r2SCAN gives a V_Ga–H complex near the a-SiO2/a-InGaZnO4 interface (2.6 Å into the amorphous InGaZnO4 from interface 1) (remark: one site in one model; the glass itself may hold the carrier; includes a wider rearrangement of the stack; the same calculation in HSE06 missed its lab check) a thermodynamic transition level ε(+2/+1) relative to the valence band maximum of amorphous InGaZnO4 of 0.31 eV and a thermodynamic transition level ε(0/-2) relative to the valence band maximum of amorphous InGaZnO4 of 0.65 eV.